Computed values

WMoO4 (space group P-6m2) was studied in PBE+D3(BJ), where its C$_{13}$ equals 9.86 GPa, its C$_{33}$ equals 59.05 GPa, its C$_{44}$ equals 10.64 GPa and its VRH Poisson's ratio equals 0.267.